Computed values

Q: What does r²SCAN give for La4Cu2Au5 [P2/m]?
A: The states at Fermi level with spin-orbit coupling is 0.71 per eV per atom.

Q: What does r²SCAN give for monoclinic intermetallic PdPtAu [C2/m]?
A: The states at Fermi level with spin-orbit coupling is 0.83 per eV per atom.

Q: What does r²SCAN give for tetragonal hafnium vanadium nitride HfVN [P4/nmm]?
A: The states at Fermi level with spin-orbit coupling is 0.33 per eV per atom and the cohesive energy with spin-orbit coupling is 6.51 eV/atom.

Q: What does r²SCAN give for V6CoAu [Pm-3]?
A: The states at Fermi level with spin-orbit coupling is 1.14 per eV per atom.

Q: What does r²SCAN give for orthorhombic intermetallic Y<sub>2</sub>TaCo<sub>2</sub> [Immm]?
A: The states at Fermi level with spin-orbit coupling is 0.76 per eV per atom and the cohesive energy with spin-orbit coupling is 5.02 eV/atom.

Task: estimate the r2SCAN+U result for monoclinic thallium copper chromium fluoride Tl<sub>3</sub>Cu<sub>2</sub>CrF<sub>9</sub> [C2/m].
Answer: states at Fermi level with spin-orbit coupling 0.08 per eV per atom

Task: estimate the r²SCAN result for cubic titanium iridium germanide Ti<sub>4</sub>Ir<sub>7</sub>Ge<sub>6</sub> [Im-3m].
Answer: states at Fermi level with spin-orbit coupling 0.29 per eV per atom

Q: What does r²SCAN give for Cu4Au3Al2 [P-1]?
A: The states at Fermi level with spin-orbit coupling is 0.29 per eV per atom.

Q: What does r²SCAN give for orthorhombic intermetallic Sr<sub>4</sub>In<sub>5</sub>Sn<sub>6</sub> [Cmc2<sub>1</sub>]?
A: The states at Fermi level with spin-orbit coupling is 0.27 per eV per atom.

Q: What does r²SCAN give for Ir2NbGa [P4/mmm]?
A: The states at Fermi level with spin-orbit coupling is 0.40 per eV per atom.

Q: What does r²SCAN give for tetragonal intermetallic Y<sub>3</sub>HfZn<sub>4</sub> [P4/mmm]?
A: The states at Fermi level with spin-orbit coupling is 0.82 per eV per atom and the cohesive energy with spin-orbit coupling is 3.34 eV/atom.

Q: What does r2SCAN+rVV10 give for La2BiSb4 [P-4m2]?
A: The states at Fermi level with spin-orbit coupling is 0.38 per eV per atom.